First-principles data

CaGe<sub>3</sub> (I4/mmm)
functional: r2SCAN
density of states at the Fermi level: 0.37 per eV per atom

V<sub>2</sub>Co<sub>2</sub>Ir<sub>2</sub>ZnAl (P-4m2)
functional: r2SCAN
density of states at the Fermi level: 0.71 per eV per atom

SrAgGa (P-6m2)
functional: r2SCAN
density of states at the Fermi level: 0.57 per eV per atom

Ba<sub>9</sub>In<sub>3</sub>O<sub>2</sub> (P-3m1)
functional: r2SCAN
density of states at the Fermi level: 0.95 per eV per atom

La<sub>6</sub>BiSe<sub>3</sub>S<sub>2</sub> (C2/m)
functional: r2SCAN+rVV10
density of states at the Fermi level: 0.55 per eV per atom

Ti<sub>2</sub>TaRh<sub>3</sub> (P2/m)
functional: r2SCAN
density of states at the Fermi level: 0.87 per eV per atom

La2YMg9 (R-3m)
functional: r2SCAN
density of states at the Fermi level: 0.75 per eV per atom

YPt<sub>7</sub>Sn<sub>2</sub>Ge<sub>2</sub> (I4/mmm)
functional: r2SCAN
density of states at the Fermi level: 0.30 per eV per atom

Ba<sub>4</sub>ZnO (Cmcm)
functional: r2SCAN
density of states at the Fermi level: 0.57 per eV per atom

fcc Ir (Fm-3m)
functional: r2SCAN
density of states at the Fermi level: 0.87 per eV per atom

Cs<sub>2</sub>HgZn<sub>3</sub>F<sub>12</sub> (C2/m)
functional: r2SCAN
density of states at the Fermi level: 0.22 per eV per atom

Ca<sub>2</sub>NiZn<sub>2</sub>P<sub>3</sub> (P6<sub>3</sub>/mmc)
functional: r2SCAN
density of states at the Fermi level: 0.25 per eV per atom